DFT (PBEsol) run on L12 NiPt3 (space group Pm-3m) (remark: doubtful) finished: ΔE_mix vs. Fm-3m Pt and Fm-3m Ni = -56.54 meV per atom